Q: What does PBEsol on HSE06 geometries give for Y on Al's site next to interstitial O in alpha-Al2O3 [R-3c] (charge +1, spin 1/2, about C1 symmetry, nucleus: Al with 6 O at 1.79 to 2.09 Å, 2.71 Å from the atom with the most spin) (remark: the isotropic part lacks core polarization)?
A: The isotropic hyperfine parameter a for ²⁷Al is 1.99 MHz and the ²⁷Al anisotropic hyperfine constant b (A∥ = a + 2b) is 1.20 MHz.

Task: estimate the r2SCAN on HSE06 geometries result for Ni on Al's site in wurtzite AlN [P63mc] (charge -1, spin 1, about Cs symmetry, nucleus: Al with 4 N at 1.86 to 1.90 Å, 3.04 Å from the atom with the most spin) (remark: the isotropic part lacks core polarization).
Answer: isotropic hyperfine parameter a for ²⁷Al 3.48 MHz and ²⁷Al anisotropic hyperfine constant b (A∥ = a + 2b) 0.69 MHz

Task: estimate the PBEsol on HSE06 geometries result for the (Ga_Ge + Al_Ge) complex in rutile germanium oxide (charge -1, spin 1/2, about Cs symmetry, nucleus: Al with 6 O at 1.84 to 1.98 Å, part of the defect, 1.98 Å from the atom with the most spin) (remark: the isotropic part lacks core polarization).
Answer: isotropic hyperfine parameter a for ²⁷Al -10.5 MHz and ²⁷Al anisotropic hyperfine constant b (A∥ = a + 2b) 0.40 MHz

Task: estimate the PBEsol on HSE06 geometries result for the (Y_Hf + Al_Si) complex in hafnium orthosilicate [I4_1/amd] (charge -1, spin 1/2, about Cs symmetry, nucleus: Al with 4 O at 1.70 to 1.79 Å, part of the defect, 1.79 Å from the atom with the most spin) (remark: the isotropic part lacks core polarization).
Answer: isotropic hyperfine parameter a for ²⁷Al -20.6 MHz and ²⁷Al anisotropic hyperfine constant b (A∥ = a + 2b) 0.91 MHz